Simulation summary

wurtzite AlN (space group P63mc); DFT (r2SCAN); electron effective mass in the lightest direction 0.31 mₑ; electron effective mass in the heaviest direction 0.32 mₑ; m*_DOS,e 0.31 mₑ; vertical energy gap from the conduction band edge to the next band up 2.65 eV; closest approach in energy of the next band to the lowest conduction band in the vicinity of the CBM 2.56 eV; minimum eigenvalue of the hole effective-mass tensor 0.42 mₑ
Mg3ZnO4 (space group Pm-3m), start: r²SCAN; G₀W₀@r2SCAN; lowest direct r2SCAN+G0W0 bandgap 6.37 eV; Eg,dir − Eg (G0W0 on r2SCAN) 1.28 eV
β-gallium sesquioxide; DFT (r2SCAN); ρ 5.93 g cm⁻³; E_hull (compound itself excluded from the hull) -343 meV/atom; cohesive energy 4.93 eV atom⁻¹ [experiment: density 5.88 g/cm³ (β, X-ray density), cohesive energy 4.94 eV per atom (heats of formation)]
Mg1 O3 Zn2 (space group R3m), gap: name the optimally tuned hybrid with spin–orbit coupling gap 4.298 direct_gap 4.298, wavelength: 222; DFT (r2SCAN); optical absorption coefficient α at 222 nm 16.87 per μm; calculated Kane energy EP of the lowest direct interband transition 3.09 eV
ordered Ga0.5Al0.5N (space group P3m1); r2SCAN, averaged at 300 K; mean hole effective mass mh* 1.62 mₑ
RbNbO3 (rubidium niobate) (space group R3m); DFT (r2SCAN); E_form -2.70 eV atom⁻¹
Bi1 Pb3 (space group Pm-3m), mu star: 0.09; linear response in PBEsol with spin-orbit coupling; electron-phonon coupling λ with spin-orbit coupling 1.95
ordered In0.75Ga0.25P (space group P-43m), gap: name G₀W₀ from r²SCAN gap 1.662 direct_gap 1.662, wavelength: 589; Independent particles on r2SCAN's bands; absorption onset (α = 1 μm⁻¹) 1.70 eV; zero-frequency IPA refractive index n(0) 3.00
Eu1 H3 Li1 (space group Pm-3m), low: 30, high: 60, field: 5; r2SCAN+U; ΔS peak temperature 62 K
Ga1 In2 P3 (space group Imm2), thickness: 1500, lifetime: 10; a simulation of the tandem cell; top-junction J–V fill factor 86 %
perovskite NaMoO3; DFT (r2SCAN); ρ 4.80 g cm⁻³; E_hull (compound itself excluded from the hull) 12 meV/atom; cohesive energy 5.23 eV atom⁻¹; N(EF) 0.21 per eV per atom
Cl2 F1 P1 S1 (space group Pnma); r2SCAN+rVV10; atomic volume 25.5 Å³ per atom